Calculations on a Ga atom (bonded to 4 O; 3.83 Å from the defect) at interstitial H (charge -1; as a hydroxyl; nearest metals Ga at 2.3 Å, Ga at 2.5 Å, Ga at 2.5 Å, Ga at 2.9 Å and In at 3.3 Å) in amorphous phase of In-Ga-Zn-O with 1:4:1 cation stoichiometry with DFT (r2SCAN) (remark: such values missed their lab check; a learned potential made the glass; metals trap two of the electrons, and in HSE06 such forms are almost never as stable as charge +1; includes a lasting rearrangement of the glass) yield a gallium-71 quadrupolar coupling C_Q of 6.6 MHz and an asymmetry η_Q of the quadrupole coupling tensor of 0.59.

Calculations on a Ga atom (bonded to 4 O at 1.82 to 1.88 Å) in amorphous phase of In-Ga-Zn-O with 1:2:1 cation stoichiometry (quenched sample no. 5, free of defects) with LAK on r²SCAN geometries (remark: such values missed their lab check; a learned potential made the glass) yield a gallium-71 quadrupolar coupling C_Q of 16.2 MHz.

With LAK on r²SCAN geometries, we obtain for a Ga atom (bonded to 4 O; 3.76 Å from the defect) at interstitial H (charge -1; as H on metal; nearest metals Ga at 1.7 Å, In at 2.1 Å, Ga at 2.5 Å, Ga at 3.1 Å and Ga at 3.4 Å) in amorphous indium gallium oxide with an atomic In:Ga ratio of 1:2 (remark: such values missed their lab check; a learned potential made the glass; usually not the lowest form at this charge; the sign means little, as η is near 1) a gallium-71 quadrupolar coupling C_Q of 11.9 MHz.

With DFT (r2SCAN), we obtain for a Ga atom (bonded to 5 O; 2.90 Å from the defect) at interstitial H (charge -1; as a hydroxyl; nearest metals Ga at 2.4 Å, Ga at 2.5 Å, Zn at 2.8 Å, Ga at 2.9 Å and Ga at 3.0 Å) in amorphous gallium zinc oxide with an atomic Ga:Zn ratio of 5:1 (remark: such values missed their lab check; a learned potential made the glass; metals trap two of the electrons; includes a lasting rearrangement of the glass) a gallium-71 quadrupolar coupling C_Q of 22.9 MHz and an asymmetry η_Q of the quadrupole coupling tensor of 0.65.